CaTeO4 (Pbcn), S-for-O substitution (S(O)) (next to 2 Te), 1 out of 32 by mBEEF -> computed widest gap near the Fermi level 2.876 eV, computed gap between filled and empty levels 2.876 eV
glaserite-type K3ErV2O8 (P-3m1), Ti-for-vanadium substitution (Ti(V)), 25% Ti doping by DD-RSH-CAM (remark: doubtful: the run may have ended in a false, metastable or unconverged electronic or spin state) -> computed widest gap near the Fermi level 5.280 eV, computed gap between filled and empty levels 5.280 eV, net spin moment of the cell 5 μB, largest spin moment on one atom 3.941 μB
BaAu2SiS3Se (P1) by r2SCAN+SOC -> computed widest gap near the Fermi level 1.256 eV, computed gap between filled and empty levels 1.256 eV
KCuH2 (C2/m) by r2SCAN -> computed widest gap near the Fermi level 1.520 eV, computed gap between filled and empty levels 1.520 eV
MgPb4S4Se (Cm) by r2SCAN -> computed widest gap near the Fermi level 0.647 eV, computed gap between filled and empty levels 0.647 eV
HfS3 (P21/m), Si substituting for S (site 3 of 3), 1 in 24 by HSE06+D3(BJ) -> computed widest gap near the Fermi level 0.692 eV, computed gap between filled and empty levels 0.692 eV, net spin moment of the cell 2 μB, largest spin moment on one atom 0.613 μB [measured: undoped HfS3 (ZrSe3 type, P21/m): optical gap 2.8 eV (optical absorption)]
Ga6TeSe2S3 (P3m1), Si-for-Ga substitution (Si(Ga)) (site 5 of 6), 5.56% Si doping by r2SCAN+D3(BJ) -> computed widest gap near the Fermi level 1.182 eV, computed gap between filled and empty levels 0.000 eV
4H-SiC (P63mc), Ti substituting for Si (site 1 of 2), 25% Ti by HSE06 -> computed widest gap near the Fermi level 1.813 eV, computed gap between filled and empty levels 1.813 eV [measured: undoped SiC (4H, P63mc): band gap 3.23 eV (indirect)]
CoCNO2H5Cl2 (C2/c), neutral Cl monovacancy (V(Cl)), supercell size: 48 atoms by HSE06 (remark: doubtful) -> computed widest gap near the Fermi level 1.561 eV
NaSr3RuO6 (R-3c), Mn-for-Ru substitution (Mn(Ru)), 1 out of 4 by HSE06 (remark: not the ground state) -> computed widest gap near the Fermi level 2.286 eV, computed gap between filled and empty levels 0.000 eV, net spin moment of the cell 11 μB, largest spin moment on one atom 2.842 μB
In6As5Sb (C2), Fe-for-In substitution (Fe(In)) (next to 4 As), 1 out of 24 by HSE06 -> computed widest gap near the Fermi level 0.762 eV, net spin moment of the cell 5 μB, largest spin moment on one atom 3.667 μB
Pb3SSe2 (P21/m) by PBE0 -> computed widest gap near the Fermi level 1.391 eV, computed gap between filled and empty levels 1.391 eV
Mg2HfO4 (Fd-3m), neutral Mg monovacancy (V(Mg)), supercell size: 28 atoms by r2SCANh -> computed widest gap near the Fermi level 4.339 eV, computed gap between filled and empty levels 0.722 eV, net spin moment of the cell 2 μB, largest spin moment on one atom 0.402 μB
CrAlSe3 (Cmc21) by r2SCAN -> computed widest gap near the Fermi level 0.847 eV, computed gap between filled and empty levels 0.847 eV
mullite-type Bi2Al4O9, Ti-for-Bi substitution (Ti(Bi)), 1 out of 4 by HSE06 -> computed widest gap near the Fermi level 2.553 eV, computed gap between filled and empty levels 2.553 eV, net spin moment of the cell 1 μB, largest spin moment on one atom 0.681 μB
InGa6As7 (I-4m2) by r2SCAN -> computed widest gap near the Fermi level 0.724 eV, computed gap between filled and empty levels 0.724 eV
Cd4HgSSe4 (Imm2) by HSE06 -> computed widest gap near the Fermi level 1.214 eV, computed gap between filled and empty levels 1.214 eV
CuZn2GaTe4 (I-42m), Bi-for-Te substitution (Bi(Te)), 1 out of 16 by HSE06 -> computed widest gap near the Fermi level 1.163 eV, computed gap between filled and empty levels 0.000 eV
BiSb5SeTe8 (P1), neutral Te monovacancy (V(Te)) (site 3 of 8), supercell size: 30 atoms by evGW@r2SCAN -> computed widest gap near the Fermi level 0.484 eV, computed gap between filled and empty levels 0.484 eV
Ca2GeP2 (Cmc21), neutral P interstitial, 30-atom cell by LDA -> computed widest gap near the Fermi level 0.200 eV, computed gap between filled and empty levels 0.000 eV
InN (F-43m), Ni substituting for In, 1 in 16 by HSE06 -> computed widest gap near the Fermi level 0.621 eV, computed gap between filled and empty levels 0.621 eV, net spin moment of the cell 3 μB, largest spin moment on one atom 1.879 μB [measured: undoped InN (zincblende, F-43m): band gap 0.61 eV (direct)]
AcHgO6I (P312), neutral Hg interstitial, 27-atom cell by B1WC -> computed widest gap near the Fermi level 1.864 eV, computed gap between filled and empty levels 1.864 eV
Rb3NiO2 (P41212), neutral Rb monovacancy (V(Rb)) (4-fold site), supercell size: 24 atoms by HSE06 (remark: doubtful) -> computed widest gap near the Fermi level 0.846 eV
Mg3CdZn4O8 (C2), Al-for-Zn substitution (Al(Zn)) (site 2 of 3), 12.5% Al doping by HSE06 -> computed widest gap near the Fermi level 2.962 eV, computed gap between filled and empty levels 0.000 eV